Task: estimate the PBEsol result for an α-In2Se3-type monolayer of In2Se3 (in a form with sixfold metals and the middle anion centred (AbCaB), on the polar form's lattice) (remark: not checked against measurements).
Answer: relative energy with respect to the polar structure 71.94 meV per 5-atom cell

Task: estimate the r2SCAN result for single-layer In2S3 with an α-In2Se3-type structure (at +1% biaxial strain, in a form with sixfold metals and the middle anion moved towards a lower metal, on the polar form's lattice) (remark: not checked against measurements).
Answer: relative energy with respect to the polar structure 45.59 meV per 5-atom cell

Q: What does PBEsol give for single-layer Ga2Se3 with an α-In2Se3-type structure (at +4% biaxial strain, in a form with sixfold metals and the middle anion moved along a lattice vector, on the polar form's lattice) (remark: not checked against measurements)?
A: The relative energy with respect to the polar structure is 20.81 meV per 5-atom cell.

Task: estimate the LDA result for single-layer Ga2S3 with an α-In2Se3-type structure (at +4% biaxial strain, in a form with sixfold metals and the middle anion moved along a lattice vector, on the polar form's lattice) (remark: not checked against measurements).
Answer: relative energy with respect to the polar structure 76.74 meV per 5-atom cell